Crystal  Symmetry  Case  Theory  Longest distance from Sb to its first shell of neighbours [Å]  Strain normal to the (001) plane [%]
Li2AgSb  Cmcm  +0.8% biaxial strain in the (001) plane  PBE  3.132  -0.388